DFT results

formula; symmetry; case; functional; remark; result
molybdenum sesquioxide; R-3c; +0.5% uniaxial strain along [11-20]; PBEsol; -; lowest optical phonon at the zone centre (negative if imaginary) 242.4 cm⁻¹
HgTi2Cl4; C2/m; -; LDA (VWN); doubtful: the gap is so narrow that the bands may be inverted; mean electron mass 1.39 m_e
Ru4V3Sc; P4/mmm; -; MACE-MPA-0 (machine-learned potential); -; lowest optical phonon at the zone centre (negative if imaginary) 96.56 cm⁻¹
Ag2GeSSe2; Imm2; -; r2SCAN; -; density of states within about 0.2 eV of the Fermi level 0.145 states/eV per atom